PBE run on Si2CGe in P3m1, B substituting for C (site 1 of 2), 1 in 8 (remark: doubtful) finished: density of states within about 0.4 eV of the Fermi level = 0.114 states/eV per atom
GW (G0W0 from PBE) run on ordered Sc₀.₅In₀.₅N in #115 finished: computed band gap = 1.9 eV
PBE+D3(BJ) run on 1T-HfSe₂ in #164 finished: volume = 24 Å³/atom
WC run on CV₂ in #164, Vac(V)⁰ center, supercell of 27 atoms, under vanadium-rich conditions (remark: doubtful: it includes the strain energy of another functional's geometry) finished: formation energy = 4.8 eV
PBEsol+D3(BJ) run on ordered GaSe₀.₅S₀.₅ in #164, 2D sheet, number of layers: 1 finished: computed smallest direct gap = 2.426 eV
r²SCAN run on CSi4 in C2/m, neutral Si vacancy (site 2 of 4), 30-atom cell, Si-rich finished: formation energy = 1.2 eV
PBE+D3(BJ) run on WPBr in #160 finished: lattice constant a = 3.214 Å, lattice constant c = 18.49 Å, density = 8.877 g/cm³, mean distance to the nearest neighbour = 2.496 Å, mean spacing of the layers = 6.163 Å
HSE06@PBE run on θ-Al2O3 in C2/m finished: computed smallest direct gap = 6.518 eV; vs experiment: Al2O3 (sapphire, R-3c): band gap = 9.0 eV (300 K)
rev-vdW-DF2 run on 1T-TaS₂ in #164, 2D sheet, 2L finished: density of states within about 0.2 eV of the Fermi level = 0.497 states/eV per atom
rev-vdW-DF2 run on ordered Li₃Sb₀.₅As₀.₅ in #38 finished: mean electron effective mass = 0.27 m_e
MEAM (force field) run on L12 NiFe₃ in #221, (111) surface plane, film 6.2 angstroms in thickness finished: surface energy = 2.0 J/m2
r²SCAN run on CsRbAgBiBr6 in P4mm (remark: doubtful: it includes the strain energy of another functional's geometry) finished: energy of mixing from Cs2AgBiBr6 and Rb2AgBiBr6 in the P4/mmm structure = -0.507 meV/atom
BLYP run on Ta5VN6 in P-6 finished: volume = 12 Å³/atom
LDA run on FeTiSr₂O₆ in #123, Pt(Ti) center, 1 out of 4 finished: density of states within about 0.4 eV of the Fermi level = 0.176 states/eV per atom, spin polarisation near the Fermi level = -35.37 %, largest spin moment on one atom = 2.922 μB
MS2 run on Sn₂ZrGeSi₂N₈ in #6 (remark: doubtful) finished: hole mass (harmonic mean over directions) = 5.958 m_e
r2SCAN+D3(BJ)+SOC run on SnZrSe₄ in #10, 2D sheet, number of layers: 1 finished: work function = 6.1 eV